DFT results

Compound & Symmetry & Functional & Average volume per atom [Å^3/atom] \\
\hline
Rb$_{2}$CP$_{2}$ & No. 12 & r2SCAN & 32.9 \\